Calculated properties

Crystal; Space group; Case; Theory; Result; lab value
MnFeCo4Ga2; R3m; R3m order with 75% unlike pairs; MACE-MPA-0 (machine-learned potential); "shear modulus (Hill average) 89.55 GPa; Young's modulus (Hill average) 230.7 GPa; highest zone-centre vibration of the computed cell 252.7 cm⁻¹; energy relative to the R-3m order with 100% unlike pairs 31.10 meV/atom; Poisson's ratio (Hill average) 0.288; longitudinal speed of sound in a polycrystal 5.952 km/s"; -
SnO2; I-42d; -; PBEsol; "shear modulus (Hill average) 5.74 GPa; Young's modulus (Hill average) 15.05 GPa; elastic constant C11 34.20 GPa; elastic constant C12 1.65 GPa; elastic constant C13 10.64 GPa"; SnO2 (P42/mnm): shear modulus 98 GPa (polycrystal, 293 K), Young's modulus 263 GPa (298 K)
ordered BaSi0.25Ge0.75; Cm; -; SevenNet-l3i5 (machine-learned potential); "shear modulus (Hill average) 13.91 GPa; Young's modulus (Hill average) 34.61 GPa; Poisson's ratio (Hill average) 0.244; longitudinal speed of sound in a polycrystal 2.905 km/s; transverse speed of sound in a polycrystal 1.690 km/s; elastic Debye temperature 172.5 K"; -
PdAu5Ag4; Cmmm; -; PET-OMat-S (machine-learned potential); "shear modulus (Hill average) 24.36 GPa; Young's modulus (Hill average) 68.32 GPa; Poisson's ratio (Hill average) 0.402; longitudinal speed of sound in a polycrystal 3.211 km/s; transverse speed of sound in a polycrystal 1.299 km/s; elastic Debye temperature 168.7 K"; -
CaGaNO; Pca2_1; -; MACE-MPA-0 (machine-learned potential); "shear modulus (Hill average) 37.99 GPa; Young's modulus (Hill average) 101.3 GPa; Poisson's ratio (Hill average) 0.333; longitudinal speed of sound in a polycrystal 6.141 km/s; transverse speed of sound in a polycrystal 3.075 km/s; elastic Debye temperature 421.7 K"; -
MnIrZn4; C2/m; -; SevenNet-0 (machine-learned potential); "shear modulus (Hill average) 43.31 GPa; Young's modulus (Hill average) 116.4 GPa; Poisson's ratio (Hill average) 0.344; longitudinal speed of sound in a polycrystal 4.211 km/s; transverse speed of sound in a polycrystal 2.053 km/s; elastic Debye temperature 286.9 K"; -
ordered HgS0.25Se0.5Te0.25; P-4m2; -; PBEsol; "shear modulus (Hill average) 14.15 GPa; Young's modulus (Hill average) 38.83 GPa; elastic constant C11 76.28 GPa; elastic constant C12 31.79 GPa; elastic constant C13 45.02 GPa; elastic constant C33 58.94 GPa"; -
TiRuNi3In3; Amm2; -; MACE-MPA-0 (machine-learned potential); "shear modulus (Hill average) 39.81 GPa; Young's modulus (Hill average) 108.2 GPa; Poisson's ratio (Hill average) 0.360; longitudinal speed of sound in a polycrystal 4.498 km/s; transverse speed of sound in a polycrystal 2.106 km/s; elastic Debye temperature 283.2 K"; -